DFT results

compound	case	functional	remark	result
bare (100) face of TiN	reaction ZrCp(NMe2)3 → Zr(C5H5)(NMe2)2* + NMe2* (ZrCp(NMe2)3 = (cyclopentadienyl)tris(dimethylamido)zirconium) at a full inhibitor layer of butanethiol (bound by BuSH → C4H9S* + ½ H2; 5.6 per nm²), less one molecule per cell,, 1.78 nm² cell, gas at 10 Pa	transition-state theory on rev-vdW-DF2//r2SCAN+rVV10	not checked against measurements; from a constrained structure, not a true saddle; its electronic state is in doubt; the final products' energy is unknown; the inhibitors move aside, over an unknown barrier; the reference layer relaxed to a lower form; with estimated vibrations	log₁₀ of the net reaction rate per surface site (s⁻¹) at 150 °C, side reactions ignored -69.9; log₁₀ of the net reaction rate per surface site (s⁻¹) at 250 °C, side reactions ignored -57.9; log₁₀ of the net reaction rate per surface site (s⁻¹) at 350 °C, side reactions ignored -49.7
amorphous HfO2 with 6.7 OH per nm², carrying the product of O-H* + Ru(EtCp)(dmpd) → O-Ru(EtCp)* + Hdmpd	reaction Ru(EtCp)* + H2 → RuH* + EtCpH, 1.19 nm² cell	r2SCAN+rVV10	not checked against measurements; one patch of a glass that a learned potential made; the reference surface relaxed to a lower form	ΔEr for non-interacting reactants going to non-interacting products 3.01 eV; annealed-surface reaction energy, separated reactants to separated products 2.57 eV